DFT results

Hf3Ru4Al [R-3m] by r²SCAN -> volume 16.0 Å³ per atom
trigonal Ge2Sn4Se5Te [P3m1] by r²SCAN -> volume 27.2 Å³ per atom
tetragonal Mg3Y4Ag [P4/mmm], (110) in-plane biaxial strain of -0.5% by GGA-PBEsol -> volume 25.2 Å³ per atom
hexagonal SrCaNI [P-6m2], P3m1 site ordering, fraction of unlike pairs = 0% by HSE -> volume 24.8 Å³ per atom